Computed values

When aqueous [Ru(C3H4N2)2(H2O)4]³⁺ (octahedral, doublet, ligand bound by 2 ring N, protonated at ring N ×2; ligand, in any protonation state: imidazole) is calculated with B3LYP-D4/C-PCM with no outer waters, the r(Ru–N_ring) is 2.006 Å, the shortest bond distance between ruthenium and an aqua ligand is 2.092 Å and the longest Ru–water bond distance is 2.103 Å. We ran r2SCAN with semicore states on an O atom (bonded to 1 In, 1 Ga and 1 Zn at 1.82 to 2.06 Å) in underdense amorphous InGaZnO<sub>4</sub> of density 5.24 g/cm³ (defect-free, quenched sample 1) (remark: such values missed their lab check; a learned potential made the glass) and found that its nuclear quadrupole coupling constant C_Q of ¹⁷O is 5.42 MHz. We ran HSE on S-site W in free-standing 2H-WS<sub>2</sub> single layer (remark: such values missed their lab check) and found that its trap level E<sub>t</sub> − E<sub>v</sub> (+/0) is 0.81 eV, its trap depth E<sub>c</sub> − E<sub>t</sub> (+/0) is 1.55 eV, its vacuum-referenced (+1/0) charge transition level is -5.30 eV, its trap level E<sub>t</sub> − E<sub>v</sub> (0/−) is 1.96 eV, its trap depth E<sub>c</sub> − E<sub>t</sub> (0/−) is 0.40 eV and its vacuum-referenced (0/-1) charge transition level is -4.15 eV. We ran B2GP-PLYP-D3(BJ)//ωB97X-D3(BJ) on the gas-phase electron–PtCl₄ collision process yielding the PtCl₃⁺ fragment ion, a neutral Cl atom and 2 free electrons (remark: not checked against measurements) and found that its 0 K thermochemical threshold energy is 11.62 eV. When O migration in bulk fcc Cu is calculated with RPBE (remark: the same calculation in r2SCAN missed its lab check), the diffusion activation energy Q, including any defect formation is 0.47 eV. When an O atom (bonded to 3 In; to 4 In without the defect; 3.36 Å from the defect) at interstitial H (charge +1; as a hydroxyl; nearest metals In at 2.5 Å, In at 2.7 Å, In at 2.7 Å, Ga at 2.8 Å and Ga at 2.9 Å) in amorphous indium-gallium oxide (3:1 In:Ga) is calculated with LAK on r2SCAN geometries (remark: such values missed their lab check; a learned potential made the glass; includes a lasting rearrangement of the glass), the nuclear quadrupole coupling constant C_Q of ¹⁷O is 6.76 MHz. We ran r2SCAN+rVV10//rev-vdW-DF2 on the SiHOC(CF<sub>3</sub>)(CHC(CF<sub>3</sub>)(O)) adsorbate on Ru(0001) (remark: the same calculation in rev-vdW-DF2 missed its lab check) and found that its formation energy with respect to gaseous H<sub>2</sub>O, CH<sub>4</sub>, SiH<sub>4</sub>, HF and H<sub>2</sub> is 6.28 eV. When the reaction [C11H19O2]* + HfCl4 → Cl* + [C11H19O2]HfCl3 at a full inhibitor layer of 2,2,6,6-tetramethyl-3,5-heptanedione (enol) (bound by Hthd + OH* → C11H19O2* + H2O; 1.4 per nm²) on a-SiO<sub>2</sub> (4.1 OH/nm²) (1.45 nm² cell, gas at 10 Pa) is calculated with transition-state theory on rev-vdW-DF2//r2SCAN+rVV10 (remark: not checked against measurements; an unconfirmed saddle; one patch of a glass that a learned potential made; the reference layer relaxed to a lower form; the slab has a lower form; with estimated vibrations), the log10 of the net turnover frequency in s⁻¹ at 150 °C, neglecting competing reactions is -18.8, the log10 of the net turnover frequency in s⁻¹ at 250 °C, neglecting competing reactions is -15.5 and the log10 of the net turnover frequency in s⁻¹ at 350 °C, neglecting competing reactions is -13.2. We ran ωB97M-V//ωB97X-D3(BJ) on the gas-phase dissociation Mo(iPrCp)2H2⁺ → Mo(iPrCp)2H⁺ (rearranged) + H (remark: not checked against measurements; a ground state's spin is unsure) and found that its 0 K dissociation energy is 2.65 eV. We ran rev-vdW-DF2 on r2SCAN+rVV10 geometries on single Fe atom on S-deficient freestanding monolayer 1T-HfS<sub>2</sub>, one S atom removed from the top surface (remark: not checked against measurements; assumes that the spin changes freely) and found that its penetration barrier from above, relative to the landing site is 1.35 eV and its E<sub>b</sub>(bottom→top) through the sheet, referenced to the landing site is 1.76 eV. When one NH3 molecule in borophosphosilicate glass with three B and two P to 14 Si (modelled as Si28B6P4O75) (at one cell's lowest site, centred 2.17 Å from the nearest atom of the undisturbed glass, closest contact N to B 1.67 Å, at rest) is calculated with r2SCAN+rVV10 (remark: the glass is a bond-switching model), the largest harmonic wavenumber of the guest species with the host immobilized is 3520 1/cm, the guest harm. vib. freq. (2nd highest, glass fixed) is 3500 1/cm, the 3rd highest harmonic normal-mode frequency of the gas species with the glass network fixed is 3400 1/cm, the guest harm. vib. freq. (4th highest, glass fixed) is 1620 1/cm, the guest harm. vib. freq. (5th highest, glass fixed) is 1620 1/cm and the guest harm. vib. freq. (6th highest, glass fixed) is 1330 1/cm. When ZrO<sub>2</sub> (polar orthorhombic, Pca2_1) co-doped with Gd on 6.25% and Ga on 6.25% of cation sites, with charge-compensating vacancies on 3.12% of the O sublattice (stress-free, one quasi-random Zr28Gd2Ga2O62 cell, single domain, axis 1 the long one and 3 along the polarization as counted from fluorite) is calculated with r2SCAN+rVV10 (remark: not checked against measurements; uncertain, as one strain is very soft; functionals disagree widely), the d33 is 2.4 pm/V. When a neutral Si atom on Al's site in clean AlN(10-10) (1.23 nm² cell) is calculated with r2SCAN+rVV10, the Bader charge of the Si atom (in the top atomic layer) is 2.32 e, the Bader charge of the Si atom (in the second atomic layer) is 3.17 e, the Bader charge of the Si atom (in the third atomic layer) is 3.15 e, the Bader charge of the Si atom (in the fourth atomic layer) is 3.15 e and the Bader charge of the Si atom (in the sixth atomic layer) is 3.15 e. We ran r2SCAN on r2SCAN+rVV10 geometries on reacted HfCl4 (split into Cl3FHf (with F from the slab, on F) and Cl (on Si)) on Si(111), with one F on each top Si atom (coverage 0.87 per nm²) (remark: an idealized termination; other products may be lower) and found that its change in the vacuum energy level from the adsorbate-free to the adsorbate-covered surface is -0.06 eV. When cyclo-CH<sub>2</sub>CH<sub>2</sub>CH<sub>2</sub>CHCH adsorbed on Mo(110) is calculated with r2SCAN+rVV10//rev-vdW-DF2 (remark: the same calculation in rev-vdW-DF2 missed its lab check), the adsorption energy E<sub>ads</sub> (negative = bound) is -2.09 eV and the E<sub>form</sub> using CH<sub>4</sub> gas and H<sub>2</sub> gas as references is 3.34 eV. When one adsorbed Co atom on the bare (10-10) surface of GaN is calculated with transition-state theory on PBEsol with r2SCAN+rVV10's prefactor (remark: the same calculation in r2SCAN+rVV10 missed its lab check on barriers; assumes that the spin changes freely along the path; functionals disagree on its spin), the single-path hopping rate in the second most favorable direction at 25 °C is 3.1e-15 s⁻¹, the single-path hopping rate in the second most favorable direction at 100 °C is 9.1e-10 s⁻¹, the single-path hopping rate in the second most favorable direction at 250 °C is 0.0016 s⁻¹ and the single-path hopping rate in the second most favorable direction at 400 °C is 4.4 s⁻¹. When substitutional lithium on the beryllium site in wurtzite beryllium oxide (P6<sub>3</sub>mc, no. 186) (in its lowest form at each charge) is calculated with HSE (remark: not checked against measurements), the minimum eigenvalue of the elastic dipole tensor P(q = +1), electron chemical potential at the VBM (positive for a defect that expands the host) is 6.2 eV, the P<sub>2</sub> (principal elastic dipole components ordered P<sub>1</sub> ≤ P<sub>2</sub> ≤ P<sub>3</sub>, positive = expansive), q = +1, E<sub>F</sub> = E<sub>VBM</sub> is 10.6 eV and the maximum principal elastic dipole, charge +1, E<sub>F</sub> − E<sub>VBM</sub> = 0 (positive for expansion) is 11.5 eV. We ran r²SCAN on an In atom (with a share of the trapped electrons; neighbours O at 2.14, 2.27, 2.31 and 2.50 Å; nearest metal In at 2.93 Å; 2.01 Å from the defect) at an O vacancy (charge 0; the missing O was bonded to 2 In and 1 Ga; nearest metals In at 2.0 Å, In at 2.4 Å, Ga at 2.6 Å, Zn at 3.1 Å and In at 3.8 Å) in amorphous In-Ga-Zn oxide (In:Ga:Zn = 1:1:2) (remark: a learned potential made the glass) and found that its defect-induced increase in the s-electron population of the atom's sphere is 0.24. When Rh(cyclo[C(CHCH3)CHCHCHCH]) adsorbed on Rh(111) precovered with 4.0 N per nm² (1.01 nm² cell) is calculated with rev-vdW-DF2 (remark: this method missed its lab check on clean surfaces; it binds differently on the clean surface), the change in E<sub>ads</sub> with respect to the pristine surface (positive = less strongly bound) is 0.16 eV. We ran GGA-PBEsol on Al on Au's site in Au (Fm-3m) (remark: this method missed its lab check) and found that its isotropic elastic dipole (positive for lattice expansion) is -2.2 eV. We ran r²SCAN on an O atom (bonded to 2 In, 1 Ga and 1 Zn; 3.92 Å from the defect) at interstitial H (charge -1; as H on metal; nearest metals In at 1.9 Å, In at 2.1 Å, In at 2.9 Å, In at 3.2 Å and In at 3.7 Å) in amorphous In-Ga-Zn oxide (In:Ga:Zn = 3:1:1) (remark: such values missed their lab check; a learned potential made the glass; usually not the lowest form at this charge; includes a lasting rearrangement of the glass) and found that its nuclear quadrupole coupling constant C_Q of ¹⁷O is 3.05 MHz and its asymmetry η<sub>Q</sub> of the quadrupole coupling tensor is 0.45. When a freestanding (111)-oriented Hf<sub>0.5</sub>Zr<sub>0.5</sub>O<sub>2</sub> thin film 5 cation layers thick, cut from the ferroelectric orthorhombic Pca2_1 phase (polar axis c, Hf and Zr in alternate planes, with 6 H2O taken up on each face per 45 Å² cell) is calculated with r2SCAN+rVV10 (remark: not checked against measurements; includes the effect of the field from its faces' net charge), the excess stress per surface in the direction of the 7.14 Å cell edge (positive values tensile) is -1.09 N/m, the excess stress per surface transverse to the 7.14 Å cell edge (positive values tensile) is -0.17 N/m and the per-face excess shear stress magnitude along the 7.14 Å cell vector is 0.16 N/m. We ran r2SCAN-D4//ωB97X-D3(BJ) on the gas-phase dissociative electron attachment e⁻ + TaH2Cl → TaH2 + Cl⁻ (remark: not checked against measurements; a ground state's spin is unsure) and found that its 0 K thermochemical threshold energy is 1.70 eV. When gaseous VCl2⁻ (anion of: vanadium dichloride) is calculated with ωB97M-V//ωB97X-D3(BJ), the 2S+1 (ground state) is 5.